{"compound": "2H-aluminum nitride", "system": "B–N defect pair (B_{Al}–N_{i}), charge +2, spin 1/2, about Cs symmetry, nucleus: N with 1 B at 1.47 Å and 3 Al at 1.91 to 2.05 Å, 2.38 Å from the atom with the most spin, mean of 2 alike", "method": "r2SCAN on HSE06 geometries", "e²Qq/h (¹⁴N) [MHz]": -1.47, "net spin within the atom's Voronoi cell [electrons]": 0.032}
{"compound": "h-boron nitride", "space_group": "P6_3/mmc, hexagonal", "system": "Mg–H defect pair (Mg_{B}–H_{i}), at the measured lattice, charge -1, spin 1/2, about Cs symmetry, nucleus: N with 3 B at 1.45 to 1.51 Å and 1 Mg at 2.25 Å, 1.51 Å from the atom with the most spin", "method": "DD-PBE0 on HSE06 geometries", "remark": "this charge is never the stable one; the sign means little, as η is near 1", "e²Qq/h (¹⁴N) [MHz]": -0.55}